{"formula": "cubic Mg3Sc", "sg": "Pm-3m, #221", "case": "(111) surface, 10.3 Å thick film", "xc": "DFT (PBE)", "density of states within about 0.2 eV of the Fermi level [states/eV per atom]": 0.955}